DFT results

Formula  Method  C-H bond length in the transition state (breaking bond) [Å]  Length of the forming H-O bond in the transition state [Å]  Imaginary frequency of the transition state (magnitude, rigid slab) [1/cm]  net atomic Bader charges summed over the adsorbate in the transition state [e]  ZPVE correction to the forward barrier height [eV]
c-[C(CHCH)CHCHCHCH]* + O* → c-[C(CHC)CHCHCHCH]* + OH* on Ru(101̄1)  rev-vdW-DF2  1.31  1.35  1344  -1.46  -0.14